Computed values

crystal & space group & theory & electron-phonon resistivity at 300 K [μΩ·cm] \\
\hline
palladium germanide (PdGe$_2$) & Pnnm & DFT (PBEsol) & 19 \\
strontium copper silicide (SrCu$_2$Si) & P6$_3$/mmc & DFT (PBEsol) & 15 \\